First-principles data

crystal; system; method; remark; reactive adsorption energy relative to the gas-phase molecule (negative = exothermic) [eV]
Hf(OiPr)4 adsorbed on Si0.5Ge0.5(100)-(2×1), with one H on each dimer atom; coverage 0.41 per nm², reacted: its Hf on 1 Ge, 1 of its O on 1 Si, inserted into a surface bond, and in the surface 1 Ge-Si bond opened; ωB97M-V//r²SCAN+rVV10; "not checked against measurements; one random arrangement of the alloy; counts from the monomer, though the vapour can be largely dimers; other products may be lower"; -1.12
W(CO)₆ on the bare AlN(101̄0) surface; coverage 1.08 per nm², reacted: split into WC6O5 (on Al and N) and O (on Al), 1 C-O bond opened; HSE06-D3//r²SCAN+rVV10; "not checked against measurements; other products may be lower"; -6.31
Sn(NMe2)4 adsorbed on hydroxylated wurtzite ZnO(10-10), with 3.0 terminal OH, 3.0 bridging OH and 3.0 H2O per nm²; coverage 0.75 per nm², reacted: SnC8H25N4 (with H from the surface, on O); HSE06-D3//r²SCAN+rVV10; "not checked against measurements; other products may be lower"; -1.41
hexafluoroacetylacetone (enol) adsorbed on bare monoclinic HfO2(001); coverage 0.95 per nm², reacted: split into C5HO2F6 (on Hf and O) and H (on O), 1 O-H bond opened; rev-vdW-DF2//r²SCAN+rVV10; "not checked against measurements; the surface is metastable, as it has a lower form; other products may be lower"; -3.53
XeF2 adsorbed on bare β-Si3N4(0001); coverage 0.67 per nm², reacted: split into Xe (on Si) and 2 × F (on Si), 2 Xe-F bonds opened; rev-vdW-DF2//r²SCAN+rVV10; "not checked against measurements; the surface is metastable, as it has a lower form"; -7.17
GaMe3 adsorbed on bare Si(111), with adatoms and rest atoms (2×2); coverage 0.65 per nm², reacted: split into GaC2H6 (on Si) and CH3 (on Si), 1 Ga-C bond opened; rev-vdW-DF2//r²SCAN+rVV10; "the same calculation in r2SCAN+rVV10 missed its lab check; other products may be lower"; -2.29